Relaxed structures from a DFT study of these cases:
- solid La(thd)3(bipy); molecular crystal, hypothetical packing copied from the Dy analogue
- gaseous La(thd)3(bipy); hypothetical packing copied from the Dy analogue

They can include metastable forms, forms that only their symmetry keeps from distorting, and reference structures, such as a clean host or a free molecule. Many lattices were held, and may come from another functional.

The crystal (LaC43H65N2O6), relaxed in rev-vdW-DF2 with the lattice free:
{"group": "P-1", "cell": {"a": 10.82, "b": 12.581, "c": 17.354, "alpha": 75.85, "beta": 86.5, "gamma": 70.65}, "sites": [["C", "2i", 0.0053, 0.6515, 0.3802], ["C", "2i", 0.0275, 0.2448, 0.3127], ["C", "2i", 0.0314, 0.8893, 0.1549], ["C", "2i", 0.0374, 0.3895, 0.0823], ["C", "2i", 0.0487, 0.3245, 0.0256], ["C", "2i", 0.0569, 0.709, 0.9881], ["C", "2i", 0.0924, 0.7786, 0.6772], ["C", "2i", 0.1174, 0.0688, 0.8594], ["C", "2i", 0.1197, 0.5924, 0.5128], ["C", "2i", 0.121, 0.2842, 0.5987], ["C", "2i", 0.1233, 0.777, 0.416], ["C", "2i", 0.1252, 0.6518, 0.4241], ["C", "2i", 0.1451, 0.4285, 0.1006], ["C", "2i", 0.1533, 0.9846, 0.9416], ["C", "2i", 0.1564, 0.0702, 0.2617], ["C", "2i", 0.1569, 0.1421, 0.3219], ["C", "2i", 0.1657, 0.1725, 0.8552], ["C", "2i", 0.168, 0.0659, 0.4072], ["C", "2i", 0.1708, 0.6774, 0.9451], ["C", "2i", 0.1754, 0.6103, 0.8912], ["C", "2i", 0.1835, 0.0064, 0.7942], ["C", "2i", 0.2121, 0.534, 0.1722], ["C", "2i", 0.2169, 0.6934, 0.6874], ["C", "2i", 0.2392, 0.2828, 0.6288], ["C", "2i", 0.2523, 0.584, 0.3895], ["C", "2i", 0.2675, 0.3988, 0.0646], ["C", "2i", 0.273, 0.1882, 0.3058], ["C", "2i", 0.3012, 0.1509, 0.8671], ["C", "2i", 0.3161, 0.8515, 0.6184], ["C", "2i", 0.3359, 0.5083, 0.1389], ["C", "2i", 0.3417, 0.7278, 0.6695], ["C", "2i", 0.3592, 0.2361, 0.8662], ["C", "2i", 0.3632, 0.1734, 0.5249], ["C", "2i", 0.3638, 0.4389, 0.0844], ["C", "2i", 0.3727, 0.2177, 0.5982], ["C", "2i", 0.4036, 0.7164, 0.7501], ["C", "2i", 0.4157, 0.9275, 0.1075], ["C", "2i", 0.4379, 0.641, 0.6271], ["C", "2i", 0.4385, 0.7331, 0.1975], ["C", "2i", 0.4415, 0.1134, 0.6663], ["C", "2i", 0.453, 0.3013, 0.5786], ["C", "2i", 0.4674, 0.7527, 0.0508], ["C", "2i", 0.4909, 0.7971, 0.122], ["H", "2i", 0.0319, 0.6396, 0.5414], ["H", "2i", 0.036, 0.8285, 0.4428], ["H", "2i", 0.0498, 0.7566, 0.0339], ["H", "2i", 0.0592, 0.8283, 0.2134], ["H", "2i", 0.0636, 0.9644, 0.1529], ["H", "2i", 0.0755, 0.034, 0.272], ["H", "2i", 0.0855, 0.8447, 0.1098], ["H", "2i", 0.087, 0.8691, 0.6583], ["H", "2i", 0.0907, 0.0253, 0.419], ["H", "2i", 0.1123, 0.9139, 0.9468], ["H", "2i", 0.1136, 0.0287, 0.9898], ["H", "2i", 0.1194, 0.503, 0.5197], ["H", "2i", 0.1258, 0.8221, 0.3531], ["H", "2i", 0.1262, 0.2377, 0.5527], ["H", "2i", 0.1366, 0.3022, 0.9903], ["H", "2i", 0.1463, 0.1238, 0.2002], ["H", "2i", 0.1474, 0.9335, 0.7957], ["H", "2i", 0.1603, 0.1177, 0.4511], ["H", "2i", 0.1605, 0.0664, 0.7348], ["H", "2i", 0.1854, 0.587, 0.216], ["H", "2i", 0.2065, 0.5882, 0.5452], ["H", "2i", 0.2102, 0.7758, 0.4468], ["H", "2i", 0.2491, 0.9972, 0.2668], ["H", "2i", 0.2542, 0.4954, 0.3912], ["H", "2i", 0.2552, 0.9177, 0.6488], ["H", "2i", 0.2557, 0.702, 0.954], ["H", "2i", 0.2601, 0.9461, 0.9509], ["H", "2i", 0.2634, 0.5803, 0.8573], ["H", "2i", 0.2635, 0.6266, 0.3272], ["H", "2i", 0.2636, 0.996, 0.4168], ["H", "2i", 0.2671, 0.8641, 0.5614], ["H", "2i", 0.2684, 0.2406, 0.2443], ["H", "2i", 0.2734, 0.244, 0.3456], ["H", "2i", 0.287, 0.3463, 0.0208], ["H", "2i", 0.2909, 0.9716, 0.8022], ["H", "2i", 0.3099, 0.9426, 0.1017], ["H", "2i", 0.3117, 0.2446, 0.4749], ["H", "2i", 0.3123, 0.1085, 0.5377], ["H", "2i", 0.3354, 0.742, 0.1876], ["H", "2i", 0.3373, 0.5786, 0.424], ["H", "2i", 0.338, 0.7768, 0.7831], ["H", "2i", 0.3622, 0.7659, 0.0446], ["H", "2i", 0.3649, 0.061, 0.8778], ["H", "2i", 0.3658, 0.1153, 0.3145], ["H", "2i", 0.3952, 0.0455, 0.675], ["H", "2i", 0.3971, 0.6456, 0.5692], ["H", "2i", 0.4072, 0.3755, 0.5288], ["H", "2i", 0.4083, 0.5418, 0.1561], ["H", "2i", 0.4101, 0.8678, 0.6054], ["H", "2i", 0.4244, 0.6273, 0.7865], ["H", "2i", 0.4293, 0.963, 0.1573], ["H", "2i", 0.4368, 0.1402, 0.7224], ["H", "2i", 0.4422, 0.7697, 0.2485], ["H", "2i", 0.4451, 0.9776, 0.0523], ["H", "2i", 0.4476, 0.7445, 0.4387], ["H", "2i", 0.4549, 0.9243, 0.3482], ["H", "2i", 0.4593, 0.5516, 0.6631], ["H", "2i", 0.4601, 0.3354, 0.6302], ["H", "2i", 0.4601, 0.416, 0.0573], ["H", "2i", 0.4626, 0.1309, 0.5056], ["H", "2i", 0.4698, 0.3392, 0.3836], ["H", "2i", 0.4778, 0.3406, 0.9399], ["H", "2i", 0.4968, 0.7349, 0.741], ["H", "2i", 0.4976, 0.6405, 0.2136], ["H", "2i", 0.4991, 0.7993, 0.9948], ["La", "2i", 0.1056, 0.4567, 0.7619], ["N", "2i", 0.0746, 0.5775, 0.8776], ["N", "2i", 0.1192, 0.495, 0.1538], ["O", "2i", 0.0259, 0.5898, 0.3293], ["O", "2i", 0.0363, 0.3464, 0.2976], ["O", "2i", 0.0794, 0.273, 0.8409], ["O", "2i", 0.2362, 0.5846, 0.7145], ["O", "2i", 0.2459, 0.3347, 0.6827], ["O", "2i", 0.2952, 0.3449, 0.8555]]}

A free molecule (43 C, 65 H, 1 La, 2 N and 6 O atoms), relaxed in rev-vdW-DF2:
117
pbc="F F F"
H 2.447 -6.148 1.855
H 1.298 -1.138 6.598
H 2.231 -5.427 -0.552
H 0.608 1.102 5.665
H 2.003 -4.493 3.65
H 1.742 -3.008 5.031
H -2.562 -4.501 -0.358
H -2.016 4.21 -0.402
H 3.767 2.512 -1.472
H 1.54 -3.055 -1.024
H 0.382 1.328 3.17
H -2.544 -5.296 -3.808
H -3.482 -4.752 -2.399
H -1.978 -5.691 -2.17
H -1.792 -1.626 -3.686
H -3.372 -2.353 -3.288
H -2.456 -2.947 -4.7
H -0.325 -4.265 -4.389
H 0.279 -4.651 -2.756
H 0.356 -2.968 -3.362
H -3.043 -3.498 4.335
H -2.953 -1.948 3.443
H -1.469 -2.859 3.777
H -1.003 -5.06 2.54
H -2.231 -5.748 1.451
H -2.548 -5.663 3.202
H -4.73 -4.372 2.731
H -4.399 -4.447 0.981
H -4.677 -2.872 1.765
H -3.247 2.608 -3.224
H -2.003 1.426 -3.721
H -2.264 2.914 -4.683
H 0.19 3.473 -4.485
H 0.463 1.994 -3.51
H 0.98 3.577 -2.886
H -0.825 5.287 -2.119
H -2.551 4.903 -2.377
H -1.478 5.158 -3.769
H -1.859 1.998 3.633
H -2.557 3.532 4.228
H -0.964 3.532 3.426
H -4.588 2.75 1.156
H -4.665 3.039 2.917
H -3.944 1.526 2.287
H -3.446 5.002 0.936
H -1.872 5.301 1.726
H -3.367 5.239 2.693
H 2.872 4.625 -1.319
H 2.537 5.779 -0.001
H 1.246 4.693 -0.586
H 4.846 3.686 0.055
H 4.483 4.819 1.381
H 4.562 3.064 1.699
H 2.196 5.01 2.342
H 2.22 3.273 2.763
H 0.874 3.931 1.802
H 5.407 1.505 -2.579
H 4.11 2.082 -3.666
H 5.214 0.793 -4.197
H 3.892 -1.893 -1.936
H 5.254 -0.817 -1.522
H 5.134 -1.505 -3.166
H 3.317 -0.756 -4.741
H 2.175 0.535 -4.277
H 2.042 -1.074 -3.522
O -0.793 -1.887 -1.381
O -1.496 -1.851 1.323
O -0.734 1.339 -1.447
O -1.489 1.377 1.244
O 1.52 1.642 0.803
O 2.047 -0.309 -1.141
C 2.16 -5.126 1.599
C 1.187 -0.989 5.523
C 2.04 -4.733 0.268
C 0.805 0.25 5.013
C 1.91 -4.196 2.605
C 1.432 -2.039 4.642
C -2.035 -3.558 -0.243
C -1.666 3.19 -0.288
C 3.043 1.845 -1.011
C 1.657 -3.419 0.001
C 0.675 0.381 3.63
C 1.537 -2.891 2.256
C 1.277 -1.83 3.265
C -1.474 -2.972 -1.391
C -2.023 -2.976 1.048
C -1.167 2.541 -1.438
C -1.867 2.566 0.961
C 2.388 2.31 0.154
C 2.875 0.569 -1.576
N 1.407 -2.525 0.964
N 0.895 -0.629 2.782
C -2.461 -4.911 -2.78
C -2.361 -2.567 -3.67
C -0.247 -3.889 -3.356
C -2.534 -2.962 3.517
C -2.086 -5.134 2.352
C -4.218 -3.865 1.897
C -2.242 2.498 -3.662
C 0.199 3.059 -3.464
C -1.532 4.73 -2.755
C -1.965 3.07 3.421
C -4.053 2.606 2.109
C -2.843 4.791 1.833
C 2.325 4.763 -0.374
C 4.246 3.825 0.967
C 1.958 3.998 1.977
C 4.664 1.191 -3.329
C 4.551 -1.102 -2.322
C 2.752 -0.324 -3.899
C -1.65 -3.611 -2.785
C -2.714 -3.734 2.205
C -1.186 3.238 -2.814
C -2.668 3.286 2.07
C 2.736 3.721 0.685
C 3.722 0.113 -2.783
La 0.037 -0.245 0.212

A free molecule (43 C, 65 H, 1 La, 2 N and 6 O atoms), relaxed in rev-vdW-DF2:
117
pbc="F F F"
H 2.129 -6.207 2.079
H 1.502 -0.998 6.704
H 2.083 -5.506 -0.342
H 0.825 1.231 5.736
H 1.777 -4.489 3.836
H 1.854 -2.917 5.17
H -2.603 -4.291 -0.368
H -2.557 3.876 -0.531
H 3.832 2.47 -1.641
H 1.644 -3.085 -0.869
H 0.525 1.401 3.244
H -2.564 -5.046 -3.83
H -3.503 -4.423 -2.454
H -2.1 -5.494 -2.173
H -1.484 -1.464 -3.67
H -3.139 -2.047 -3.351
H -2.209 -2.726 -4.716
H 0.519 -2.995 -3.241
H -0.224 -4.231 -4.298
H 0.26 -4.659 -2.636
H -2.828 -1.76 3.48
H -1.439 -2.816 3.796
H -3.069 -3.313 4.336
H -2.791 -5.487 3.163
H -1.19 -5.033 2.516
H -2.479 -5.572 1.411
H -4.831 -3.976 2.699
H -4.491 -4.042 0.95
H -4.617 -2.466 1.771
H -1.894 5.181 -2.181
H -3.181 4.07 -2.731
H -2.079 4.817 -3.91
H -1.467 2.589 -4.863
H -2.553 1.771 -3.706
H -0.839 1.292 -3.798
H 0.992 2.881 -2.92
H 0.538 4.497 -2.32
H 0.359 4.118 -4.054
H -1.518 2.454 3.622
H -2.681 3.731 4.077
H -1.297 4.122 3.019
H -4.548 1.636 1.551
H -4.547 2.216 3.239
H -3.361 0.98 2.711
H -4.32 4.598 2.438
H -4.346 4.051 0.747
H -3.011 5.084 1.335
H 1.165 4.539 0.057
H 1.93 5.327 1.467
H 1.071 3.765 1.656
H 3.425 4.652 -1.171
H 4.12 5.427 0.272
H 4.89 3.974 -0.403
H 3.997 4.321 2.54
H 4.729 2.833 1.878
H 3.158 2.75 2.722
H 5.364 1.39 -2.943
H 3.995 2.143 -3.811
H 4.92 0.831 -4.573
H 3.672 -1.957 -2.421
H 5.179 -1.046 -2.137
H 4.737 -1.536 -3.796
H 1.845 0.841 -4.196
H 1.693 -0.834 -3.61
H 2.785 -0.459 -4.982
O -0.647 -1.786 -1.325
O -1.39 -1.736 1.36
O -0.443 1.458 -1.347
O -1.288 1.419 1.304
O 1.883 1.529 0.872
O 2.187 -0.371 -1.16
C 1.961 -5.165 1.8
C 1.353 -0.874 5.629
C 1.932 -4.783 0.461
C 0.98 0.359 5.1
C 1.766 -4.2 2.786
C 1.543 -1.952 4.769
C -2.016 -3.386 -0.233
C -1.944 3.001 -0.347
C 3.176 1.792 -1.105
C 1.69 -3.442 0.163
C 0.811 0.459 3.719
C 1.542 -2.869 2.407
C 1.346 -1.775 3.393
C -1.393 -2.827 -1.361
C -1.988 -2.819 1.065
C -1.176 2.501 -1.42
C -1.981 2.434 0.943
C 2.666 2.223 0.137
C 2.936 0.527 -1.681
N 1.495 -2.513 1.106
N 0.983 -0.577 2.89
C -2.486 -4.672 -2.797
C -2.133 -2.351 -3.682
C -0.163 -3.856 -3.263
C -2.508 -2.811 3.532
C -2.275 -4.992 2.323
C -4.262 -3.504 1.881
C -2.139 4.383 -2.899
C -1.528 2.146 -3.856
C 0.271 3.703 -3.037
C -2.044 3.349 3.263
C -3.902 1.888 2.408
C -3.686 4.256 1.605
C 1.719 4.354 0.992
C 3.919 4.455 -0.206
C 3.776 3.36 2.047
C 4.514 1.191 -3.614
C 4.335 -1.183 -2.833
C 2.399 -0.095 -4.016
C -1.563 -3.45 -2.763
C -2.755 -3.534 2.202
C -1.168 3.203 -2.793
C -2.908 3.007 2.035
C 3.038 3.604 0.716
C 3.566 0.136 -3.034
La 0.241 -0.194 0.291
